Calculated properties

[r2SCAN] interstitial C at the asymmetric 35.4° grain boundary (1 -4 1)/(-11 -4 5) (Σ27) in bcc Mo, site ranked 36 of 67 from the most stable by a learned potential, 0.79 solute atoms per nm²: shortest C-Mo distance = 1.99 Å, Bader charge of the C solute = -1.55 e, Voronoi volume of the C solute = 9.6 Å³